Q: What does HSE06 give for a vacancy of Hf in HfO2 in Pca21 (net spin 0 μB at charge -2 and 1 μB at charge -3, in a metastable form at charge -2) (remark: one charge is never the lowest (negative U))?
A: The mass-weighted lattice relaxation ΔQ between the -2 and -3 charge states is 7.52 amu^½ Å and the ΔR$_{max}$ between charge states -2 and -3 is 0.79 Å.